Calculations on the Mo$_{\mathrm{W}}$ defect in CrWN$_{2}$ (space group Cm, monoclinic) (substitution level 1/8) with DFT (PBEsol) yield a ΔE$_{sub}$ of -0.28 eV.
Calculations on the Zn$_{\mathrm{Ga}}$ defect (site 2 of 3) in Y$_{2}$RuNi$_{3}$Ga$_{4}$ (space group P$\bar{4}$m2, tetragonal) (substitution level 1/16) with SevenNet-l3i5 (machine-learned potential) yield a ΔE$_{sub}$ of 0.40 eV.
With HSE06 hybrid DFT, we obtain for the Pt$_{\mathrm{Pd}}$ defect in Sr$_{2}$PdAuIn$_{4}$ (space group Amm2, orthorhombic) (substitution level 1/4) a ΔE$_{sub}$ of -0.25 eV.
With SevenNet-l3i5 (machine-learned potential), we obtain for the Mg$_{\mathrm{Sc}}$ defect (site 2 of 3) in Sc$_{5}$Si$_{6}$ (space group P2/m, monoclinic) (substitution level 1/20) a ΔE$_{sub}$ of 1.67 eV.
With MS-PBEl, we obtain for V substituting for Al in B20 PtAl (space group P213) (1 in 32) (remark: doubtful: it includes the strain energy of another functional's geometry) a ΔE$_{sub}$ of 1.72 eV.
With PET-OMat-S (machine-learned potential), we obtain for the Al$_{\mathrm{In}}$ defect (site 1 of 2) in YZnIn$_{6}$ (space group P4/mmm, tetragonal) (substitution level 1/24) (remark: doubtful: it relaxed to a cell whose proportions differ from the given one's by over 8%) a ΔE$_{sub}$ of 0.32 eV.
With HSE06 hybrid DFT, we obtain for the As$_{\mathrm{Ge}}$ defect (next to 3 Ge and 1 Sn) in Sn$_{5}$Ge$_{3}$Si$_{4}$ (space group P3m1, trigonal) (substitution level 1/9) (remark: doubtful: it includes the strain energy of another functional's geometry) a ΔE$_{sub}$ of 0.40 eV.
Calculations on the Na$_{\mathrm{Rb}}$ defect (next to 4 Au and 2 Br) in Rb$_{3}$AuBr$_{2}$ (space group I4/mmm, tetragonal) (substitution level 1/15) with PET-MAD-S 1.6+D3(BJ) (machine-learned potential) yield a ΔE$_{sub}$ of 0.59 eV.
With r2SCAN+SOC, we obtain for Ge substituting for C (next to 6 Ti) in Ti3TaC2 (space group R-3m) (1 in 8) (remark: doubtful: it includes the strain energy of another functional's geometry) a ΔE$_{sub}$ of 3.68 eV.
Calculations on the Zr$_{\mathrm{Ti}}$ defect in Cs$_{2}$Ag$_{2}$TiS$_{4}$ (space group P4$_{2}$/mcm, tetragonal) (substitution level 1/4) with SCAN+rVV10 (remark: doubtful: it includes the strain energy of another functional's geometry) yield a ΔE$_{sub}$ of -0.36 eV.
With PET-OMat-S (machine-learned potential), we obtain for the Pb$_{\mathrm{Sc}}$ defect in K$_{3}$ScCl$_{6}$ (space group R$\bar{3}$, rhombohedral) (substitution level 1/4) a ΔE$_{sub}$ of 5.11 eV.
With SevenNet-0 (machine-learned potential), we obtain for the Si$_{\mathrm{Al}}$ defect (next to 6 Ag and 4 Al) in YAg$_{7}$Al$_{5}$ (space group C2, monoclinic) (substitution level 1/10) a ΔE$_{sub}$ of 0.56 eV.
With r2SCAN meta-GGA, we obtain for the Ru$_{\mathrm{Rh}}$ defect in BiRhF$_{6}$ (space group R$\bar{3}$, rhombohedral) (substitution level 1/4) a ΔE$_{sub}$ of -0.04 eV.
Calculations on the Ta$_{\mathrm{Nb}}$ defect in NbMnFeAl (space group F$\bar{4}$3m, cubic) (substitution level 1/8) with r2SCAN+rVV10 yield a ΔE$_{sub}$ of 0.04 eV.
Calculations on the Cd$_{\mathrm{In}}$ defect in InBiTe$_{2}$ (space group R3m, rhombohedral) (substitution level 1/7) with MACE-MPA-0 (machine-learned potential) yield a ΔE$_{sub}$ of 0.27 eV.
With r2SCAN+D3(BJ)+SOC, we obtain for the Zn$_{\mathrm{Ga}}$ defect (site 1 of 3) in ordered In$_{0.25}$Ga$_{0.75}$Te (space group P6$_{3}$mc, hexagonal) (substitution level 1/18) (remark: doubtful: it includes the strain energy of another functional's geometry) a ΔE$_{sub}$ of 0.35 eV.
Calculations on the Zn$_{\mathrm{Ga}}$ defect in YPd$_{3}$Ga$_{4}$ (space group P4/mmm, tetragonal) (substitution level 1/16) with r2SCAN meta-GGA yield a ΔE$_{sub}$ of 0.28 eV.
With r2SCAN meta-GGA, we obtain for the P$_{\mathrm{Sn}}$ defect in Sr$_{2}$SnO$_{4}$ (space group P4$_{2}$/ncm, tetragonal) (substitution level 1/4) (remark: doubtful: two programs disagree under PBEsol) a ΔE$_{sub}$ of 1.59 eV.
With r2SCAN+D3(BJ)-ATM, we obtain for the Se$_{\mathrm{S}}$ defect (site 2 of 3) in In$_{2}$S$_{3}$ (space group Pbam, orthorhombic) (substitution level 1/24) (remark: doubtful: it includes the strain energy of another functional's geometry) a ΔE$_{sub}$ of 0.21 eV.
With DFT (PBEsol), we obtain for the Mo$_{\mathrm{W}}$ defect in WAl$_{3}$ (space group Pmm2, orthorhombic) (substitution level 1/8) a ΔE$_{sub}$ of -0.37 eV.
With r2SCAN meta-GGA, we obtain for the P$_{\mathrm{Ge}}$ defect (site 1 of 5) in Sn$_{3}$Si$_{3}$CGe$_{5}$ (space group Cm, monoclinic) (substitution level 1/15) a ΔE$_{sub}$ of -0.02 eV.
Calculations on C substituting for N (next to 3 Al and 1 Ga) in GaAl3N2P2 (space group Cm) (1 in 8) with SOGGA11 yield a ΔE$_{sub}$ of 0.99 eV.
With r2SCAN meta-GGA, we obtain for the Tl$_{\mathrm{In}}$ defect in MgIn$_{2}$Bi (space group P4/mmm, tetragonal) (substitution level 1/16) (remark: doubtful) a ΔE$_{sub}$ of 0.01 eV.
With HSE06 hybrid DFT, we obtain for the Ti$_{\mathrm{Ta}}$ defect (next to 7 Mo and 7 Ta) in Ta$_{3}$Mo$_{2}$ (space group R$\bar{3}$m, rhombohedral) (substitution level 1/21) (remark: doubtful: it includes the strain energy of another functional's geometry) a ΔE$_{sub}$ of 0.31 eV.
With HSE06 hybrid DFT, we obtain for the Sb$_{\mathrm{Si}}$ defect in GdMnSi (space group P4/nmm, tetragonal) (substitution level 1/8) (remark: doubtful: it includes the strain energy of another functional's geometry) a ΔE$_{sub}$ of -0.39 eV.
Calculations on Ge substituting for P (site 1 of 2) in Al5P2As2Sb (space group Cm) (1 in 10) with r2SCAN meta-GGA yield a ΔE$_{sub}$ of 2.17 eV.
With r2SCAN+rVV10, we obtain for the Se$_{\mathrm{O}}$ defect (site 3 of 3) in Y$_{3}$BiO$_{3}$ (space group P$\bar{1}$, triclinic) (substitution level 1/12) a ΔE$_{sub}$ of 3.61 eV.
With r2SCAN+D3(BJ), we obtain for the Bi$_{\mathrm{Ca}}$ defect in Ca$_{3}$N$_{2}$ (space group R$\bar{3}$c, rhombohedral) (substitution level 1/18) a ΔE$_{sub}$ of 2.78 eV.
Calculations on As substituting for Te (next to 4 Cd) in BeCd4Te5 (space group I-4) (1 in 20) with r2SCAN meta-GGA yield a ΔE$_{sub}$ of 1.57 eV.
With r2SCAN meta-GGA, we obtain for the Y$_{\mathrm{Ba}}$ defect in Ba$_{2}$Pt$_{4}$Ga$_{3}$Sb (space group C222, orthorhombic) (substitution level 1/6) a ΔE$_{sub}$ of -0.18 eV.
Calculations on the Ge$_{\mathrm{In}}$ defect in Ba$_{2}$In$_{2}$O$_{5}$ (space group C2/c, monoclinic) (substitution level 1/8) with PET-OMat-S (machine-learned potential) yield a ΔE$_{sub}$ of -0.60 eV.
Calculations on the In$_{\mathrm{Sn}}$ defect in Ba$_{3}$SnN (space group Pm$\bar{3}$m, cubic) (substitution level 1/8) with HSE06 hybrid DFT yield a ΔE$_{sub}$ of 0.58 eV.